Calculated properties

α-alumina [R-3c, rhombohedral], C replacing O, charge -1, C2 symmetry; PBEsol at r2SCAN's lattice; mean distance from C to 2 Al neighbours (for the defect's C): 1.879 Å